HSE predicts that Ba3In2O6 (I4/mmm) has a computed lowest direct band-gap energy E_dir of 2.839 eV.
HSE gives wurtzite-derived ZnSiN2 (+0.5% (001) biaxial strain) a computed lowest direct band-gap energy E_dir of 5.168 eV.
HLE17 predicts that Al2SnO5 (Cmcm) (on the lattice of Al2TiO5) has a computed lowest direct band-gap energy E_dir of 4.583 eV.
HSE predicts that K2B2ZrO6 (R-3m) has a computed lowest direct band-gap energy E_dir of 5.350 eV.